Calculated properties

formula & system & theory & remark & result \\
\hline
bare Ru(0001) & band of the Si-H stretch of SiH bonded to three Ru (one mode per cell) at the reacting site before the step Cl* + SiH3* → SiH3Cl (earlier: SiH3Cl dissociates at its bond to Cl), 1.0 nm² cell & rev-vdW-DF2 & - & mean length of the bonds involved in the stretch 1.495 Å \\
otherwise H-passivated (110) surface of Si & band of the antisymmetric C-H stretch of CH3 bonded to Ge (2 modes per cell) at the reacting site before the step CH3* + H* → CH4(g) (at two bonded surface atoms (Ge-CH3 and Ge-H)), cell area 1.3 nm² & rev-vdW-DF2 & - & mean length of the bonds involved in the stretch 1.099 Å \\
H–Ge(100)(2×1) with one Ge–H bond per dimer atom & band of the N-C stretch of CH3 bonded to N (mixed with the N-C stretch of CH2 bonded to C and N; C-C stretch of CH3 bonded to C; the higher in wavenumber of 2 such; 2 modes per cell) at the reacting site after the step Ge-H* + Hf(NEtMe)4 → Ge-Hf(NEtMe)3* + HNEtMe, cell area 1.3 nm² & rev-vdW-DF2 & the product may have lower forms & mean length of the bonds involved in the stretch 1.457 Å \\
bare (110)-oriented Mo & band of the symmetric Mo-N stretch of NH bonded to C and two Mo (mixed with the skeletal bend at C bonded to two C, Mo and N; one mode per cell) at the reacting site after the step aniline → NHPh* + H* (aniline dissociates at a bond to H), cell area 1.1 nm² & PBEsol & the product may have lower forms & mean length of the bonds involved in the stretch 2.209 Å \\
(10$\bar{1}$0) face of beta-Si$_{3}$N$_{4}$ carrying 4.5 NH$_{2}$ sites and 4.5 NH sites per nm² & band of the Si-N stretch of NH2 bonded to Hf and Si (mixed with the wag of NH2 bonded to Si; 2 modes per cell) at the reacting site after the step N-H* + Hf(NMe2)4 → N-Hf(NMe2)3* + HNMe2, cell area 1.3 nm² & r2SCAN+rVV10 & the product may have lower forms & mean length of the bonds involved in the stretch 1.775 Å; interatomic force constant along the bond axis, from the Cartesian Hessian 14.6 eV/Å²; proportion of the band due to the named motion 45 % \\
Q³ α-cristobalite SiO$_{2}$(101) surface (4.9 SiOH nm⁻²) & band of the Si-O stretch of OH bonded to Si (mixed with the bend of OH bonded to Si; motion of the slab's own bonds; 8 modes per cell) at the reacting site before the step O-H* + SiMe3Cl → O-SiMe2Cl* + CH4, cell area 1.6 nm² & rev-vdW-DF2 & - & mean length of the bonds involved in the stretch 1.644 Å \\
bare (111)-oriented Ir & band of the antisymmetric Si-C stretch of CH3 bonded to Si (mixed with the rock of CH3 bonded to Si; one mode per cell) at the reacting site after the step SiMe3* → SiMe2* + Me* (earlier: SiMe3(NMe2) dissociates at its bond to NMe2), cell area 1.0 nm² & r2SCAN+rVV10 & the product may have lower forms & mean length of the bonds involved in the stretch 1.885 Å; interatomic force constant along the bond axis, from the Cartesian Hessian 13.0 eV/Å²; proportion of the band due to the named motion 60 % \\
amorphous InGaZnO$_{4}$ surface carrying 6.9 × 10¹⁴ OH/cm² & band of the O-H stretch of weakly hydrogen-bonded OH bonded to Ga (one mode per cell) at the reacting site before the step O-H* + AlMe3 → O-AlMe2* + CH4, cell area 1.2 nm² & r2SCAN+rVV10 & one small patch, and a learned potential made the glass & mean length of the bonds involved in the stretch 0.969 Å; interatomic force constant along the bond axis, from the Cartesian Hessian 47.1 eV/Å²; hydrogen-to-oxygen distance in the hydrogen bond 2.21 Å \\
clean ($\bar{1}$11) surface of HfO$_{2}$ in the monoclinic phase & band of the Mo-Cl stretch of Cl bonded to Mo (one mode per cell) at the reacting site after the step MoCl5 → MoCl4* + Cl*, cell area 1.3 nm² & r2SCAN+rVV10 & the product may have lower forms & mean length of the bonds involved in the stretch 2.252 Å; interatomic force constant along the bond axis, from the Cartesian Hessian 14.1 eV/Å²; proportion of the band due to the named motion 74 % \\
hydroxylated bixbyite Y2O3(111), with 3.1 bridging OH per nm² & band of the symmetric C-H stretch of CH3 bonded to Si (3 modes per cell) at the reacting site after the step O-H* + SiMe3(NMe2) → O-SiMe3* + HNMe2, 1.9 nm² cell & rev-vdW-DF2 & the product may have lower forms & mean length of the bonds involved in the stretch 1.106 Å \\
H$_{2}$S-covered zinc-blende ZnS(110) (one molecule per topmost Zn, degree of dissociation into SH and H equal to 1/3) & band of the S-H stretch of hydrogen-bonded SH2 bonded to Zn (one mode per cell) at the reacting site before the step S-H* + SiMe3(NMe2) → S-SiMe3* + HNMe2, cell area 1.2 nm² & PBEsol & - & mean length of the bonds involved in the stretch 1.404 Å \\
Si$_{0.5}$Ge$_{0.5}$(100) bearing OH at the Si end and H at the Ge end of each dimer, zigzagging along the dimer row & band of the antisymmetric Si-C stretch of CH3 bonded to Si (mixed with the rock of CH3 bonded to Si; 2 modes per cell) at the reacting site after the step O-H* + SiMe3(NMe2) → O-SiMe3* + HNMe2, cell area 1.2 nm² & rev-vdW-DF2 & one random arrangement of the alloy; the product may have lower forms & mean length of the bonds involved in the stretch 1.873 Å \\
(0001)-oriented SiC (4H polytype) with one OH bonded to each uppermost silicon atom & band of the Si-O stretch of OH bonded to Hf and Si (2 modes per cell) at the reacting site after the step O-H* + Hf(NMe2)4 → O-Hf(NMe2)3* + HNMe2, cell area 1.0 nm² & rev-vdW-DF2 & an idealized termination; the product may have lower forms & mean length of the bonds involved in the stretch 1.709 Å \\